| Compound | Symmetry | Case | Theory | Remark | Calculated VBM–CBM gap [eV] |
|---|---|---|---|---|---|
| Cd2MgSTe2 | I-4m2, no. 119 | - | HSE | - | 1.99 |
| Ti3C (titanium carbide) | Immm, no. 71 | - | HISS | - | 0.00 |
| ordered Sc0.6Ga0.4N | C2/m, no. 12 | - | GW (G₀W₀@r²SCAN) | - | 2.15 |
| Sr2ZnPbTe4 | P2/m | - | evGW@r²SCAN | - | 1.55 |
| CaS3 | Aea2 | - | SOGGA | - | 0.69 |
| intermetallic HfZr2Al | P4/mmm, no. 123 | - | MS2 | - | 0.00 |
| RuPtO4 (ruthenium platinum oxide) | Cmmm, no. 65 | (001)-plane biaxial strain: +2.4%, cell clamped out of plane | HSE | doubtful: the run may have ended in a false, metastable or unconverged electronic or spin state | 0.00 |
| Tl2SnZn2Te4 (thallium tin zinc telluride) | C2/m, no. 12 | - | GGA-PBEsol | - | 0.19 |
| TaZrMo2P4 (tantalum zirconium molybdenum phosphide) | Pmm2, no. 25 | - | r²SCAN+SOC | - | 0.00 |
| Ba2CaNbO6 (barium calcium niobium oxide) | C2/m, no. 12 | - | HSE | - | 0.00 |
| ordered GaP0.8Sb0.2 | Cm, no. 8 | constrained to the Ga5As4Sb lattice | r²SCAN | - | 0.67 |
| CaMg3P2N6 | P1, no. 1 | - | DFT-LDA | - | 3.50 |
| Zr4GeC2S | P-6m2, no. 187 | - | HSE | - | 0.00 |
| PoGa2S4 | I4/m, no. 87 | (001) biaxial strain, ε = +3.6% | r²SCAN | - | 2.06 |
| RbMgAuSe2 (rubidium magnesium gold selenide) | P2/c, no. 13 | - | r²SCAN | - | 2.54 |
| AlVO4 (aluminum vanadium oxide) | Cmcm, no. 63 | - | GW (G₀W₀@r²SCAN) | - | 5.52 |